Formula; Space group; Case; Method; Remark; Theoretical energy gap [eV]
LaYPd2In4; Amm2; (010) surface, 11.4 Å film; r²SCAN; -; 0.00
Mg2Pd4Sn3; -; (001)-oriented film, about 9 Å thick ({0001} on the underlying hexagonal axes), with Pb for the outermost Sn; LDA; -; 0.00
CaAuZn2; Cmcm; -; HSE06; -; 0.00
CsRbTlSb; Imm2; (010) surface, 9.3 Å film; r2SCAN+SOC; doubtful: the gap is so narrow that the bands may be crossed or inverted; 0.10
CdHg2Te3; Cc; (010) surface, 20.7 Å film; r²SCAN; -; 0.57
Rb2Pd3S4; Fddd; (010) surface, 5.4 Å film; HSE03; -; 0.46
Fe2ZnAl; P4/mmm; -; HSE06; -; 0.00
ZrTi2V2N5; I4/mmm; (110) surface, 4.2 Å film; vdW-DF-cx; -; 0.00